Simulation summary

[r²SCAN] Ga₂O₃ in the amorphous phase, O atom (bonded to 3 Ga at 1.86 to 1.90 Å) (the 3rd highest in coupling of 4 such), quenched sample no. 7, free of defects (remark: such values missed their lab check; a learned potential made the glass): oxygen-17 quadrupolar coupling C_Q = 5.93 MHz, quadrupolar asymmetry parameter ηQ = 0.34
[r²SCAN] amorphous In-Ga-Zn oxide (In:Ga:Zn = 3:1:1), O atom (bonded to 1 In and 3 Zn; 2.77 Å from the defect) at an O vacancy with one H 2.1 Å away (charge -1; as H on metal; the missing O was bonded to 1 In and 3 Zn; the metals nearest to the vacant site are Zn at 1.6 Å, Zn at 1.9 Å, In at 2.0 Å, Zn at 2.7 Å and Zn at 3.3 Å) (remark: such values missed their lab check; a learned potential made the glass; it may ionize in a larger cell; metals trap two of the electrons, and in HSE06 such forms are almost never as stable as charge +1): oxygen-17 quadrupolar coupling C_Q = 2.69 MHz, quadrupolar asymmetry parameter ηQ = 0.32
[HSE06 on r2SCAN geometries] amorphous ternary oxide containing gallium and zinc in a mole ratio of 2 to 1, O atom (bonded to 2 Ga and 1 Zn; 2.95 Å from the defect) at an O vacancy (charge 0; the missing O was bonded to 2 Ga and 1 Zn; nearest metals Ga at 1.5 Å, Ga at 1.6 Å, Zn at 3.3 Å, Ga at 3.3 Å and Ga at 3.5 Å) (remark: such values missed their lab check; a learned potential made the glass): oxygen-17 quadrupolar coupling C_Q = 4.06 MHz
[HSE06 on r2SCAN geometries] amorphous In-Ga-Zn oxide (In:Ga:Zn = 3:2:1), O atom (bonded to 3 In; to 2 In and 1 Ga without the defect; 1.71 Å from the defect) at an O vacancy (charge +2; the missing O was bonded to 3 In and 1 Zn; nearest metals In at 2.3 Å, In at 2.3 Å, Zn at 2.5 Å, In at 2.5 Å and Ga at 3.4 Å) (remark: such values missed their lab check; a learned potential made the glass; includes a lasting rearrangement of the glass): oxygen-17 quadrupolar coupling C_Q = 4.70 MHz
[r²SCAN] amorphous ternary oxide containing gallium and zinc in a mole ratio of 1 to 5, O atom (bonded to 5 Zn at 1.98 to 2.20 Å), quenched sample no. 7, free of defects (remark: such values missed their lab check; a learned potential made the glass): oxygen-17 quadrupolar coupling C_Q = 2.23 MHz, quadrupolar asymmetry parameter ηQ = 0.82
[LAK on r2SCAN geometries] amorphous ternary oxide containing indium and gallium in a mole ratio of 1 to 5, O atom (bonded to 3 Ga; 2.75 Å from the defect) at an O vacancy (charge +2; the missing O was bonded to 3 Ga; nearest metals Ga at 2.1 Å, Ga at 2.5 Å, Ga at 2.8 Å, Ga at 3.1 Å and Ga at 3.2 Å) (remark: such values missed their lab check; a learned potential made the glass): oxygen-17 quadrupolar coupling C_Q = 5.32 MHz
[r²SCAN] amorphous ternary oxide containing indium and gallium in a mole ratio of 1 to 2, O atom (of a hydroxyl; neighbours Ga at 1.95 Å (which has 5 O), In at 2.21 Å (5 O); H at 0.985 Å; 0.98 Å from the defect) at interstitial H (charge -1; as a hydroxyl; nearest metals Ga at 2.4 Å, Ga at 2.6 Å, In at 2.6 Å, Ga at 2.7 Å and In at 3.0 Å) (remark: such values missed their lab check; a learned potential made the glass; metals trap two of the electrons, and in HSE06 such forms are almost never as stable as charge +1; the sign means little, as η is near 1): oxygen-17 quadrupolar coupling C_Q = 5.16 MHz, quadrupolar asymmetry parameter ηQ = 0.92
[HSE06 on r2SCAN geometries] amorphous In-Ga-Zn-O (In:Ga:Zn = 2:1:2), O atom (bonded to 1 In and 2 Zn at 1.91 to 2.07 Å), quenched sample no. 7, free of defects (remark: such values missed their lab check; a learned potential made the glass): oxygen-17 quadrupolar coupling C_Q = 5.16 MHz
[HSE06 on r2SCAN geometries] amorphous ternary oxide containing indium and zinc in a mole ratio of 1 to 3, O atom (bonded to 1 In and 3 Zn; 3.69 Å from the defect) at an O vacancy (charge 0; the missing O was bonded to 2 In and 2 Zn; nearest metals Zn at 1.8 Å, In at 2.2 Å, In at 2.2 Å, Zn at 2.4 Å and Zn at 3.1 Å) (remark: such values missed their lab check; a learned potential made the glass; it may ionize in a larger cell): oxygen-17 quadrupolar coupling C_Q = -2.70 MHz
[HSE06 on r2SCAN geometries] amorphous In-Ga oxide (In:Ga = 1:1), O atom (bonded to 1 In and 2 Ga; 2.66 Å from the defect) at an O vacancy (charge 0; the missing O was bonded to 2 In and 2 Ga; nearest metals Ga at 1.3 Å, In at 1.9 Å, In at 2.2 Å, Ga at 2.6 Å and Ga at 3.6 Å) (remark: such values missed their lab check; a learned potential made the glass): oxygen-17 quadrupolar coupling C_Q = 5.73 MHz
[HSE06 on r2SCAN geometries] amorphous In-Ga-Zn-O (In:Ga:Zn = 1:3:6), O atom (bonded to 1 In, 1 Ga and 1 Zn; 3.16 Å from the defect) at an O vacancy (charge 0; the missing O was bonded to 4 Zn; nearest metals Zn at 1.6 Å, Zn at 1.8 Å, Zn at 1.9 Å, Zn at 2.6 Å and Ga at 3.5 Å) (remark: such values missed their lab check; a learned potential made the glass): oxygen-17 quadrupolar coupling C_Q = 5.84 MHz
[HSE06 on r2SCAN geometries] amorphous In-Ga-Zn-O (In:Ga:Zn = 2:1:3), O atom (bonded to 2 Ga and 1 Zn; 3.76 Å from the defect) at an O vacancy (charge 0; the missing O was bonded to 2 In and 2 Zn; nearest metals In at 1.6 Å, Zn at 1.8 Å, In at 2.3 Å, Zn at 2.5 Å and Zn at 3.4 Å) (remark: such values missed their lab check; a learned potential made the glass): oxygen-17 quadrupolar coupling C_Q = -4.11 MHz
[r²SCAN] amorphous In-Ga oxide (In:Ga = 2:1), O atom (bonded to 1 In and 3 Ga; 3.69 Å from the defect) at an O vacancy (charge +2; the missing O was bonded to 1 In and 2 Ga; nearest metals Ga at 2.1 Å, In at 2.2 Å, Ga at 2.6 Å, Ga at 2.8 Å and In at 3.6 Å) (remark: such values missed their lab check; a learned potential made the glass; includes a lasting rearrangement of the glass): oxygen-17 quadrupolar coupling C_Q = 4.04 MHz, quadrupolar asymmetry parameter ηQ = 0.51
[r²SCAN] amorphous ternary oxide containing indium and zinc in a mole ratio of 2 to 1, O atom (neighbours Zn at 1.92 Å (which has 4 O), In at 2.04 Å (5 O), In at 2.13 Å (6 O); 3.05 Å from the defect) at an O vacancy holding one H (charge -1; as H on metal; the missing O was bonded to 3 In and 1 Zn; nearest metals In at 1.8 Å, In at 2.3 Å, Zn at 2.7 Å, In at 3.7 Å and In at 3.8 Å) (remark: such values missed their lab check; a learned potential made the glass; it may ionize in a larger cell; metals trap two of the electrons, and in HSE06 such forms are almost never as stable as charge +1): oxygen-17 quadrupolar coupling C_Q = 3.53 MHz, quadrupolar asymmetry parameter ηQ = 0.61
[r²SCAN] amorphous Ga-Zn oxide (Ga:Zn = 1:1), O atom (of a hydroxyl; neighbours Ga at 1.89 Å (which has 4 O), Zn at 2.01 Å (4 O), Zn at 2.25 Å (4 O); H at 1.011 Å; 1.01 Å from the defect) at interstitial H (charge +1; as a hydroxyl; nearest metals Ga at 2.3 Å, Zn at 2.4 Å, Zn at 2.5 Å, Ga at 2.7 Å and Ga at 2.8 Å) (remark: such values missed their lab check; a learned potential made the glass; the sign means little, as η is near 1): oxygen-17 quadrupolar coupling C_Q = 4.32 MHz, quadrupolar asymmetry parameter ηQ = 0.76
[r²SCAN] amorphous In-Ga-Zn-O (In:Ga:Zn = 5:1:3), O atom (bonded to 1 In, 1 Ga and 1 Zn at 1.87 to 2.07 Å), quenched sample no. 5, free of defects (remark: such values missed their lab check; a learned potential made the glass): oxygen-17 quadrupolar coupling C_Q = 5.17 MHz, quadrupolar asymmetry parameter ηQ = 0.56